r²SCAN+U+rVV10 predicts that BeMnWBr7 [C222_1, no. 20] has a mass per unit volume of 4.53 g/cm3 and an E_hull (compound itself excluded from the hull) of 54 meV per atom.
PBE predicts that Y4Os3Ga5 [Amm2, no. 38] has a mass per unit volume of 9.49 g/cm3, an E_hull (compound itself excluded from the hull) of 25 meV per atom, an atomization energy per atom of 5.09 eV per atom and a density of states at the Fermi energy of 0.71 per eV per atom.
r2SCAN gives Mg2TiRh5B2 [P4/mbm, no. 127] a mass per unit volume of 8.12 g/cm3, an E_hull (compound itself excluded from the hull) of 2 meV per atom, an atomization energy per atom of 5.46 eV per atom and a density of states at the Fermi energy of 0.23 per eV per atom.
r²SCAN+rVV10 gives CsCu2Br3 [Cmcm, no. 63] a mass per unit volume of 4.77 g/cm3, an E_hull (compound itself excluded from the hull) of 37 meV per atom and an atomization energy per atom of 3.14 eV per atom.
r2SCAN gives Mg3Nb4O13 [P-1, no. 2] (spin-unpolarized) a mass per unit volume of 4.06 g/cm3 and an atomization energy per atom of 6.25 eV per atom.
PBE predicts that NaCl-type PrP has a mass per unit volume of 5.42 g/cm3 and a density of states at the Fermi energy of 0.11 per eV per atom. In the lab, PrP (Fm-3m) shows a density of 5.636 g/cm³ (X-ray).
r2SCAN predicts that URh2Ge2 [P4/nmm, no. 129] (spin-unpolarized) has a mass per unit volume of 11.35 g/cm3, an atomization energy per atom of 5.36 eV per atom and a density of states at the Fermi energy of 0.799 per eV per atom.
r2SCAN gives K3NiO2(O2)2 [P-1] a mass per unit volume of 2.60 g/cm3, an E_hull (compound itself excluded from the hull) of 32 meV per atom and an atomization energy per atom of 3.50 eV per atom.
r²SCAN+rVV10 predicts that NaInAl2S4 [P4/mcc, no. 124] has a mass per unit volume of 3.16 g/cm3 and an atomization energy per atom of 4.14 eV per atom.
r2SCAN gives BaRhSb [P-6m2] a mass per unit volume of 6.82 g/cm3, an atomization energy per atom of 4.13 eV per atom and a density of states at the Fermi energy of 0.97 per eV per atom.
r2SCAN predicts that CsMnBi [P4/nmm, no. 129] has a mass per unit volume of 6.01 g/cm3, an E_hull (compound itself excluded from the hull) of -35 meV per atom and an atomization energy per atom of 2.46 eV per atom.
r2SCAN gives Li5V3O8 [C2, no. 5] a mass per unit volume of 3.91 g/cm3, an E_hull (compound itself excluded from the hull) of 52 meV per atom and an atomization energy per atom of 5.31 eV per atom.
r2SCAN predicts that Mn2FeOF5 [P-42_1m, no. 113] has a mass per unit volume of 4.22 g/cm3, an E_hull (compound itself excluded from the hull) of 21 meV per atom and an atomization energy per atom of 4.65 eV per atom.
r2SCAN predicts that CoV2Se4 [C2/m, no. 12] has a mass per unit volume of 5.99 g/cm3 and an atomization energy per atom of 4.25 eV per atom.
r2SCAN gives KCu2VSe4 [Ama2] a mass per unit volume of 4.46 g/cm3, an E_hull (compound itself excluded from the hull) of -4 meV per atom and an atomization energy per atom of 3.75 eV per atom.
r²SCAN+rVV10 predicts that KF3 [I4/mcm, no. 140] has a mass per unit volume of 2.63 g/cm3, an E_hull (compound itself excluded from the hull) of 14 meV per atom and an atomization energy per atom of 2.49 eV per atom.
r2SCAN gives MnPoO3 [Pnma, no. 62] a mass per unit volume of 8.02 g/cm3, an E_hull (compound itself excluded from the hull) of 144 meV per atom and an atomization energy per atom of 4.20 eV per atom.
r2SCAN predicts that K2CS3 [C2/c, no. 15] has a mass per unit volume of 1.59 g/cm3 and an atomization energy per atom of 3.67 eV per atom.
PBE predicts that KTb2CuSe4 [Cmcm, no. 63] has a mass per unit volume of 5.82 g/cm3 and an E_hull (compound itself excluded from the hull) of -12 meV per atom.
PBEsol gives YCuSi [P6_3/mmc, no. 194] a mass per unit volume of 5.55 g/cm3 and a density of states at the Fermi energy of 0.44 per eV per atom.
r2SCAN predicts that V3Mn3BeSi2 [P-62m, no. 189] has a mass per unit volume of 5.62 g/cm3, an atomization energy per atom of 4.45 eV per atom and a density of states at the Fermi energy of 0.586 per eV per atom.
r2SCAN gives Ni2Mn3O8 [R-3m, no. 166] a mass per unit volume of 4.97 g/cm3, an E_hull (compound itself excluded from the hull) of 70 meV per atom and an atomization energy per atom of 4.95 eV per atom.
r²SCAN+rVV10 predicts that ThTiPO [P4/nmm, no. 129] has a mass per unit volume of 8.00 g/cm3, an E_hull (compound itself excluded from the hull) of 57 meV per atom, an atomization energy per atom of 6.83 eV per atom and a density of states at the Fermi energy of 0.25 per eV per atom.
r2SCAN gives FeRhAl2 [I4/mmm, no. 139] a mass per unit volume of 6.81 g/cm3, an atomization energy per atom of 5.00 eV per atom and a density of states at the Fermi energy of 0.225 per eV per atom.